Simulation summary

Q: What does HISS give for V_O near the interfaces of SiO₂ on polar-terminated Al₀.₂₅Ga₀.₇₅N (3.0 Å into the amorphous SiO2 from interface 1, the metal face, (0001), of Al0.25Ga0.75N against SiO2, total charge 0, reaction: Si-Si + H2 → Si-H + H-Si) (remark: one path at one site in one model; an end point may not be fully relaxed; not checked against measurements)?
A: The relative energy of the initial state (zero: separated neutral site and H₂ gas molecule) is 0.81 eV, the ETS − E(site⁰) − E(H₂, gas) is 1.45 eV and the energy change from the isolated neutral site and gaseous H₂ to the final state is -0.73 eV.